{"compound": "Pb4HgTe5", "space_group": "I4/mmm", "system": "+1% biaxial strain in the (001) plane", "method": "GGA-PBEsol", "remark": "doubtful: the average over energy may be far from the value at the Fermi level itself, and can even change the other way", "D(E) averaged from about 0.2 eV below to about 0.2 eV above E_F [states/eV per atom]": 0.193}
{"compound": "cubic RhV4Nb", "space_group": "F-43m, No. 216", "system": "+3% strain along [001], no Poisson relaxation", "method": "LDA", "D(E) averaged from about 0.2 eV below to about 0.2 eV above E_F [states/eV per atom]": 1.275, "ΔE vs. the undeformed cell [meV atom⁻¹]": 11.13, "uniaxial tensile stress (negative in compression) [GPa]": 8.457}
{"compound": "HfPt2P2", "space_group": "P-3m1", "method": "GGA-PBEsol", "D(E) averaged from about 0.2 eV below to about 0.2 eV above E_F [states/eV per atom]": 0.497}
{"compound": "tetragonal In4AuPd5", "space_group": "P4/mmm, No. 123", "method": "r²SCAN", "D(E) averaged from about 0.2 eV below to about 0.2 eV above E_F [states/eV per atom]": 0.330}
{"compound": "rhombohedral Hf2Cr2C3", "space_group": "R3m, No. 160", "system": "+1% biaxial strain parallel to (10-10)", "method": "AM05", "remark": "doubtful: the average over energy may be far from the value at the Fermi level itself, and can even change the other way", "D(E) averaged from about 0.2 eV below to about 0.2 eV above E_F [states/eV per atom]": 0.304}
{"compound": "Ta2Mn3Al", "space_group": "Cmmm", "method": "MS-B86bl", "D(E) averaged from about 0.2 eV below to about 0.2 eV above E_F [states/eV per atom]": 0.478, "spin polarization P close to the Fermi level [%]": -81.50, "largest atomic spin magnetic moment [μ_B]": 1.055}
{"compound": "Sc4IrAg2Zn", "space_group": "R-3m", "method": "r²SCAN", "D(E) averaged from about 0.2 eV below to about 0.2 eV above E_F [states/eV per atom]": 0.635}
{"compound": "tetragonal ZnSnPb2Te4", "space_group": "P4/mmm, No. 123", "system": "at a pressure of 4 GPa", "method": "TPSS", "D(E) averaged from about 0.2 eV below to about 0.2 eV above E_F [states/eV per atom]": 0.208}